1. tetragonal AuCu2AlS4 [I-42m]: DFT-PBEsol density of states within about 0.4 eV of the Fermi level 0.584 states/eV per atom
2. trigonal La3RhPt2In3 [P31m], lead-on-indium substitution, 1/9 substitution: r2SCAN+SOC (remark: doubtful: it includes the strain energy of another functional's geometry) substitution energy 0.11 eV
3. Zr3TiN4 [I4/mmm]: BEEF-vdW density of states within about 0.4 eV of the Fermi level 0.425 states/eV per atom
4. tetragonal TiIr4Zn2Ga [P4/mmm], zirconium-on-titanium substitution, 1/4 substitution: DFT-PBEsol density of states within about 0.4 eV of the Fermi level 0.208 states/eV per atom
5. triclinic Sn6Sb2TeSe3 [P-1], sulfur-on-selenium substitution (site 2 of 2), 1/9 substitution: DFT-r2SCAN (remark: doubtful: the cells may differ in a second way, such as a distortion that only some of them made, so their differences needn't come from the stated change) substitution energy -0.11 eV
6. SnPt3S5Te3 [P1]: rVV10 density of states within about 0.4 eV of the Fermi level 0.258 states/eV per atom
7. (11-20)-oriented hexagonal SrAgCu surface [P-6m2], 13.4-Å-thick slab: DFT-PBEsol work function 3.26 eV
8. CaZrIr2 [P4/mmm], (110) surface, 6.8 Å film: DFT-r2SCAN work function 3.79 eV
9. C11b Cr2Al [I4/mmm], rhenium-on-chromium substitution, 1/18 substitution: r2SCAN-L density of states within about 0.4 eV of the Fermi level 0.748 states/eV per atom
10. (10-11)-oriented rhombohedral Y4Ir2Pd surface [R-3m], 8.2-Å-thick slab: r2SCAN+SOC (remark: doubtful: it includes the strain energy of another functional's geometry) surface energy 1.43 J/m²
11. (11-20)-oriented hexagonal La2Ni2GeSi surface [P-6m2], 8.1-Å-thick slab: DFT-r2SCAN density of states within about 0.2 eV of the Fermi level 1.073 states/eV per atom
12. hexagonal Nb2Cr3Si [P63/mmc], neutral chromium-on-niobium antisite, simulation box of 36 atoms: HSEsol density of states within about 0.4 eV of the Fermi level 0.355 states/eV per atom
13. MgGa2Al2 [I4/mmm], (100) surface, 6.2 Å film: r2SCAN+SOC surface energy 0.85 J/m²
14. monoclinic Ag4Al7 [C2/m]: DFT-PBEsol (remark: without LO-TO splitting) top optical phonon 327 cm⁻¹
15. tetragonal RhAg3Zn4 [P4/mmm]: DFT-PBEsol density of states within about 0.2 eV of the Fermi level 0.252 states/eV per atom
16. tetragonal LaRhAl5 [P4/mmm]: DFT-r2SCAN lattice constant a 4.360 Å, lattice constant c 7.112 Å
17. ZrV4Ru5 [P4/mmm], (110) surface, 4.2 Å film: DFT-r2SCAN (remark: doubtful) density of states within about 0.2 eV of the Fermi level 1.008 states/eV per atom
18. Ta2PdAl3 [P63/mmc], neutral Pd-on-Al antisite, 36-atom cell: DFT-PBEsol density of states within about 0.4 eV of the Fermi level 0.513 states/eV per atom
19. (001)-oriented orthorhombic CaMgS2 surface [Cmcm], 8.2-Å-thick slab: DFT-PBEsol surface energy 0.38 J/m²
20. orthorhombic InAlPAs [I212121], neutral phosphorus vacancy defect, simulation box of 32 atoms: DFT-HSE06 (remark: doubtful) theoretical widest gap near the Fermi level 0.861 eV, net spin moment of the cell 0.500 μB, largest spin moment on one atom 0.045 μB
21. PtIn5 [I4/mcm], (100) surface, 3.5 Å film: rev-vdW-DF2 work function 4.16 eV
22. (100)-oriented orthorhombic LaAuAl surface [Imm2], 4.6-Å-thick slab: DFT-HSE06 (remark: doubtful: it includes the strain energy of another functional's geometry) surface energy 1.20 J/m²
23. tetragonal BaAuZn2Ga [I4mm], hafnium-on-barium substitution, 1/5 substitution: optB88-vdW density of states within about 0.4 eV of the Fermi level 0.462 states/eV per atom
24. ZrTeS4, Nb substituting for Te in a sheet, 1 in 6: DFT-r2SCAN ionization potential 5.50 eV